clean (001) face of TiSi2 in the C54 structure, C atom (in C4F5; bonded to 2 C, and to Ti of the surface) of reacted octafluorocyclobutane (split into F (on Ti), C4F5 (on Ti) and 2 × F (on Si and Ti)), areal coverage of 0.64 per square nanometer / r2SCAN ΔSCF on r2SCAN+rVV10 geometries (remark: not checked against measurements; the thin slab distorts; the surface is metastable, as it has a lower form; other products may be lower) / core-level C 1s binding-energy shift (relative to C bonded to 2 F and 2 C in gaseous C4F8, after adding the adsorbate-free surface's work function) -9.94 eV / initial-state part of the C 1s shift (relative to C bonded to 2 F and 2 C in gaseous C4F8, after adding the adsorbate-free surface's work function) -6.67 eV / final-state (screening) part of the C 1s shift (relative to C bonded to 2 F and 2 C in gaseous C4F8, after adding the adsorbate-free surface's work function) -3.27 eV
GaN (space group P6_3mc), ordered alloy formed by replacing 1 out of every 6 Ga atoms with Sc, wurtzite, charge-neutral Ga5ScN6 supercell, space group P31m / RPBE / mean lattice parameter ⟨a⟩ (host-cell basis) 3.300 Å / average lattice constant ⟨c⟩ in terms of the host cell 5.305 Å
bare Cu2O(111), ordered monolayer of the phosphonic acid C7H9O3P (R-PO(OH)2 → RPO3H* + H*, R = benzyl, H* on a surface anion), 4.84 molecules per nm², 3 per cell / rev-vdW-DF2 (remark: this kind of calculation missed its lab check; such changes were mostly too negative; a non-stoichiometric surface may be more stable; not every molecule is bonded to the surface; protons moved, so the layer isn't quite the equation's product; includes a rearrangement of the surface) / coating-induced vacuum level shift without band bending -0.95 eV
NiCl2(10-14) surface, reaction Ni(dmpe)* + 2 Cl* → Ni vacancy + NiCl2(dmpe)(g) (dmpe = 1,2-bis(dimethylphosphino)ethane) at a top Ni atom (originally bonded to 5 Cl), 1.44 nm² surface cell / HSE06-D3(BJ)//r2SCAN+rVV10 (remark: not checked against measurements; another spin state is close in energy) / desorption energy of the volatile etch product 3.31 eV
amorphous InGaZnO_x (In/Ga/Zn molar ratio 2/1/1), O atom (bonded to 1 In and 2 Zn; 2.75 Å from the defect) at interstitial H (charge -1; as H on metal; nearest metals In at 1.8 Å, Zn at 2.0 Å, In at 2.8 Å, In at 2.9 Å and Ga at 2.9 Å) / HSE06 on r2SCAN geometries (remark: such values missed their lab check; a learned potential made the glass; usually not the lowest form at this charge) / electric quadrupole coupling constant C_Q of the O-17 nucleus 3.12 MHz
one K atom on a free-standing 1H-MoS2 sheet with a MoS3 vacancy complex cut from the top side, three S neighbours of the missing Mo being absent / rev-vdW-DF2 on r2SCAN+rVV10 geometries (remark: the same calculation in r2SCAN+rVV10 missed its lab check) / maximum binding energy over all sites, relative to the free atom (positive = bound) 2.71 eV / saddle-point energy for passing through, measured from the free-atom limit 0.70 eV / ΔE_min (ref. adatom on pristine sheet) -1.09 eV / transition-state energy for passing through the sheet, relative to an adatom on the pristine sheet 2.32 eV
a-SiO2 with OH coverage of 4.1 nm⁻², C atom (bonded to 3 H and In; C-In 2.16 Å) of intact adsorbed InMe3, areal coverage of 0.69 per square nanometer / PBEsol ΔSCF on r2SCAN+rVV10 geometries (remark: its lab check passed, but had no case like this; one small patch, and a learned potential made the glass; the surface is metastable, as it has a lower form) / C 1s XPS peak position on a binding-energy scale zeroed at the adsorbate-free surface's vacuum level and calibrated with one measured line 288.74 eV
Al3Ti (space group I4/mmm), interstitial O, Strukturbericht D0_22 / RPBE (remark: not checked against measurements) / E_f − E_f,min for O sites, Al-rich limit bounded by zero native defect formation energy 0.54 eV / E_f − E_f,min for O sites, Ti-rich limit bounded by zero native defect formation energy 0.00 eV / formation energy relative to the most stable O site, at the midpoint of the chemical potential range 0.00 eV
hydroxylated hexagonal La2O3(0001), with 10.0 OH per nm², reaction O-H* + Ta(NtBu)(NEt2)3 → O-Ta(NtBu)(NEt2)2* + HNEt2 (first ligand exchange), 1.20 nm² cell / HSE06-D3(BJ)//r2SCAN+rVV10 (remark: not checked against measurements; includes a rearrangement after desorption) / energy required to desorb the gaseous product -0.71 eV
amorphous InGaZnO4 (cooled at 3 K/ps), Ga atom (bonded to 4 O; 2.79 Å from the defect) at interstitial H (charge -1; as a hydroxyl; nearest metals Ga at 2.4 Å, Ga at 2.5 Å, Zn at 2.5 Å, Ga at 2.8 Å and In at 2.8 Å) / HSE06 on r2SCAN geometries (remark: such values missed their lab check; a learned potential made the glass; the structure isn't a minimum in HSE06; metals trap two of the electrons, and in HSE06 such forms are almost never as stable as charge +1; includes a lasting rearrangement of the glass) / ⁷¹Ga quadrupolar coupling constant C_Q -19.6 MHz
surface-bound cyclo[CCHCHCHCH] on the Si-terminated RhSi(011) slab (MnP-type bulk cell with b < a < c) / r2SCAN+rVV10//rev-vdW-DF2 (remark: the same calculation in rev-vdW-DF2 missed its lab check) / energy of formation from CH4(g) and H2(g) 6.21 eV
gas-phase reaction ZnMe2 + H2O → ZnMe(OH) + CH4 / r2SCAN-D4//PBE0-D3(BJ) (remark: not checked against measurements) / reaction enthalpy change, ΔH_rxn (298 K) -68.7 kJ/mol
the gas-phase reaction Hf(CH3O)3Cp + SiH(NH2)3 → HfH(CH3O)2Cp + Si(NH2)3(OCH3), second reactant: a molecular model of a hydride on nitride; surface modeled: silicon nitride / ωB97X-D3(BJ) / internuclear separation of the reacting Hf–O bond in the first reactant 1.94 Å / Mayer bond order of the reacting Hf-O bond in the first reactant 1.02 / Hirshfeld stockholder charge of the first reactant's hafnium atom 0.73 e / Si–H bond length (reacting bond, second reactant) 1.49 Å / Mayer bond index for the Si-H bond that reacts in the second reactant 0.95 / Hirshfeld charge at the Si center of the second reactant 0.42 e
a free-standing (010) film of 6 cation layers cut from non-polar orthorhombic (Pbcn) HfO2, indexed on a 4.9 × 5.7 × 5.2 Å cell, bare / LDA on r2SCAN+rVV10 geometries (remark: not checked against measurements) / γ_surf (mean of both faces) 1.62 J/m² / energy measured from that of the bulk P21/c monoclinic structure 615.6 meV per cation / relative energy of the parent bulk polymorph, referenced to bulk monoclinic P21/c 184.9 meV per cation / absolute electrostatic potential energy difference between the vacuum regions on either side of the slab 0.00 eV
substitutional fluorine impurity (F_O) in amorphous In-Ga-Zn-O of composition In:Ga:Zn = 4:1:1, EF at the conduction band edge, referenced to half the total energies of F2 and O2 / HSE06 (relaxed in HSE06) (remark: a learned potential made the glass; not checked against measurements; the sites that gave a value needn't be typical; some sites trap no further electrons; some of its traps are shallow in r2SCAN, and may ionise in a larger cell) / site-to-site standard deviation of the formation energy in charge state -1 0.74 eV
W (110), bare, tetrakis(dimethylamido)hafnium adsorbed on a full inhibitor layer of hexafluoroacetylacetone (enol) (bound by Hhfac → C5HO2F6* + ½ H2; 2.0 per nm²), less one molecule per cell,, 1.48 nm² supercell / transition-state theory on rev-vdW-DF2//r2SCAN+rVV10 (remark: not checked against measurements; with estimated vibrations) / Arrhenius activation energy Ea,des for desorption of the intact molecule, T = 250 °C 1.25 eV / log10 of the rate coefficient for molecular desorption in s⁻¹ at 150 °C 8.8 / log10 of the rate coefficient for molecular desorption in s⁻¹ at 250 °C 11.6
Mg in place of Al at the 180° domain wall on (11-20) in wurtzite AlN, the armchair inversion boundary, charge -1, one defect per 107 Å² of wall, wall moving held flat / LDA on r2SCAN+rVV10 geometries (remark: not checked against measurements) / intrinsic domain-wall motion barrier (no defect) for the same wall area 1.946 eV
outward diffusion of F at the Si-terminated TaSi2(10-12) surface, 1.0 F atoms/nm², from its most stable site up to 2.15 Å deep to that on the surface / rev-vdW-DF2 (remark: not checked against measurements; a host atom moved far off its site) / Ea (overall, without ZPE) 0.22 eV / ΔZPE‡ -0.01 eV / preexponential factor A at 300 °C 5.1e+12 s⁻¹
(100) surface of β-ZrF4, reaction Zr(PMe3)2* + 4 F* → Zr vacancy + ZrF4(PMe3)2(g) at a top Zr atom (originally bonded to 6 F), 1.54 nm² surface cell / ωB97M-V//r2SCAN+rVV10 (remark: not checked against measurements; a state may be metastable) / desorption energy of the volatile etch product 3.99 eV
hydroxylated monoclinic ZrO2(-111), with 2.3 terminal OH, 2.3 bridging OH and 2.3 H2O per nm², surface Zr atom (bonded to 7 O; 2.7 Å below the surface's top heavy atom; one of 9 alike) / r2SCAN ΔSCF on r2SCAN+rVV10 geometries (remark: its lab check passed, but had no case like this; less sure for a transition metal in a compound) / zirconium 3d5/2 core-electron binding energy shift (ΔCEBE) from the same level in the substrate 0.14 eV / initial-state Zr 3d5/2 chemical shift referenced to the substrate signal 0.05 eV / final-state term of ΔEB(Zr 3d5/2) relative to the substrate peak 0.09 eV
wurtzite ZnO (space group P63mc), N on O's site next to interstitial H, charge 0 / DFT-r2SCAN / Bader charge of one O atom 3.7 Å from the defect center -1.27 e / Bader charge of one O atom 3.8 Å from the defect center -1.27 e
gaseous B(O)Me, name: methyloxoboron / ωB97X-D3(BJ) / interatomic distance d(B-O) 1.206 Å / interatomic distance d(B-C) 1.538 Å / C–B–O valence angle 180 deg
PdAl (201) (space group P2_13), outer planes as cut: Al/Al/Al/Al at depths of 0.0/0.3/0.7/1.0 Å / r2SCAN+rVV10//rev-vdW-DF2 (remark: not checked against measurements) / γ_surf (at mid-range chemical potentials) 2.09 J/m²
gas-phase ion-pair formation e⁻ + SnH2(NMe2) → SnH2⁺ (as loosely held pieces) + NMe2⁻ + e⁻ / r2SCAN-D4//ωB97X-D3(BJ) (remark: not checked against measurements) / 0 K thermochemical threshold energy 9.04 eV